First-principles data

TaMo2 (space group P-3m1), spin-orbit: if heavy | the bands' velocities (r²SCAN, with PBEsol's spin-orbit correction) | r2SCAN plasma energy including any spin-orbit correction: 7.17 eV
Cu2MnGe (space group I4/mmm) | r²SCAN, for the best-conducting or the mean polarisation | lowest plasmon excitation energy (polarization-averaged or polarized along the best-conducting direction): 16.96 eV
Gd2Y2O4TeF2 (space group P21/c) | Meep, on r²SCAN with the gap of HSE06 | extinction ratio of the wire grid at 193 nm: 38.5 dB | transmittance of the wire-grid polariser at a wavelength of 193 nm: 29 %
Sr8MnGe (space group R3m), (10-17) facet | r²SCAN | surface energy σ: 0.45 J/m²
Lu2ZrS5 (space group C2/c) | r²SCAN+rVV10 | compression modulus: 70 GPa
Cs2Sb2(O2)F10 (space group P2/m) | the Bethe-Salpeter equation for an X-ray absorption spectrum (on r²SCAN's bands) | Bethe–Salpeter O 1s photoabsorption cross section at the lowest-energy peak: 5.21 Mb
ScIn2S4 (space group Imma) | r²SCAN+rVV10 | G: 17 GPa | tensile modulus: 46 GPa
SrWSiN4 (space group P6_3) | r²SCAN | volume per atom: 15.2 Å³/atom
Ca2PbSiO4I2 (space group P-1) | r²SCAN+rVV10 | net magnetization: 0.00 Bohr magnetons per atom
PbPoO3 (space group Pna2_1) | r²SCAN+rVV10 | net magnetization: 0.00 Bohr magnetons per atom
LiSi6C6 (space group P3m1) | r²SCAN | volume per atom: 10.9 Å³/atom
Nd2BiHfO4 (space group P4/mmm) | r²SCAN | compression modulus: 106 GPa
Nd2ScInO6 (space group P31m), (10-10) facet | r²SCAN+rVV10 | surface energy σ: 1.28 J/m²
Li4NiH4 (space group P4_2/n) | r²SCAN | volume per atom: 8.4 Å³/atom
LiNb5C4O2 (space group P-3m1) | r²SCAN | crystallographic density D_x: 7.00 g/cm³ | E_compound − E_competing phases: 73 meV/atom | atomisation energy per atom: 7.05 eV per atom | N(E_F): 0.31 per eV per atom
Sn2Sb (space group P-3m1) | r²SCAN+rVV10 | E_f: 0.04 eV per atom
TiNbCu (space group P4/nmm) | r²SCAN | E_f: -0.07 eV per atom
ScAs (space group P63/mmc), (20-21) surface | r²SCAN | surface energy σ: 1.22 J/m²
K2Hf3O6(O2) (space group P-1) | r²SCAN0 | calculated E_gap: 6.98 eV
NiSc4N3 (space group P4mm) | LDA | compression modulus: 187 GPa
Hf3Se (space group Cmcm) | r²SCAN | volume per atom: 20.0 Å³/atom
KTaN2 (space group I-42d), gap: G0W0, wavelength: 248, period: 100, width: 30, height: 130 | Meep, on r²SCAN with the gap of G₀W₀@r²SCAN | extinction ratio of the wire grid at 248 nm: 40.5 dB | transmittance of the wire-grid polariser at a wavelength of 248 nm: 46 %
sodium pentazolate (space group C2/c), gap: HSE06, wavelength: 589, thickness: 500 | r²SCAN+rVV10 with independent particles and HSE06's gap, where absorption reaches 1 per μm (remark: by direct transitions alone, 0.13 eV above the indirect gap) | threshold energy hν for an absorption coefficient of 1 per micron: 7.53 eV
tin monoselenide (space group R-3m) | HSE | calculated E_gap: 0.62 eV; vs measured: SnSe (Pnma): band gap = 0.86 eV (300 K, indirect)
Na2Sn2Br3Cl3 (space group R3) | r²SCAN+rVV10 | calculated E_gap: 3.20 eV
ZnBeO2 (space group I-42d) | r²SCAN | G: 89 GPa | tensile modulus: 229 GPa
CsKSb (space group Pnma) | r²SCAN+rVV10 | compression modulus: 15 GPa
Gd3GaO6 (space group Cmc2_1) | HSE | phonon MFP at 50% of cumulative κ_L at room temperature from the HSE06 Boltzmann transport equation: 48.8 nm | relative contribution of four-phonon processes to the scattering of heat-carrying modes at room temperature, from the Boltzmann transport equation with HSE06: 6.9 %
Ge3SeS2 (space group P2_1/m) | r²SCAN+rVV10 | crystallographic density D_x: 4.03 g/cm³ | E_compound − E_competing phases: 31 meV/atom | atomisation energy per atom: 3.76 eV per atom | N(E_F): 0.04 per eV per atom
BeAl2GeN4 (space group Pmn2_1), temperature: 300 | Boltzmann equation in PET-MAD, on a structure that the potential relaxed and DFT didn't | direction-averaged lattice thermal conductivity at room temperature from the phonon BTE with a machine-learning interatomic potential: 71.27 W/(m K) | largest eigenvalue of the κ_l tensor at room temperature (MLIP + BTE): 75.74 W/(m K) | lowest principal lattice thermal conductivity (LTC) at room temperature from a phonon BTE calculation with a machine learning potential (MLP): 64.44 W/(m K) | κ_ph anisotropy ratio (max/min, 300 K, MLFF + BTE): 1.18 | κ_L,avg (300 K, isotopically pure, BTE, MLIP): 77.61 W/(m K) | mean frequency-normalised phonon linewidth at room temperature from MLIP-based Boltzmann transport: 0.31 %
Ag4MgBeSi2Se8 (space group P-4), donors: 10, acceptors: 10, bias: 0.3 | Kwant, on bands from HSE06 with spin-orbit coupling | tunneling current density at 0.3 V reverse bias: 3.1 log₁₀ of A/cm² | zero-bias tunneling resistance: -2.2 log₁₀ of Ω cm² | forward-bias peak tunneling current: 0.4 log₁₀ of A/cm²
Ti5SnTe2 (space group I4/mcm) | r²SCAN+rVV10 (remark: the magnetic order is undecided) | net magnetization: 0.00 Bohr magnetons per atom